DFT results

aqueous [Au(HSO4)(OH)(H2O)2]⁺, square planar, singlet, ligand bound by 1 sulfuryl O, protonated at sulfuryl O; ligand, in any protonation state: sulfate / B3LYP-D4/C-PCM with no outer waters / bond length from Au to the ligand's sulfuryl O 1.993 Å / r(Au-OH) 1.960 angstrom / r_min(Au–O_water) 2.039 angstrom / max. gold–water bond length r(Au–Ow) 2.064 angstrom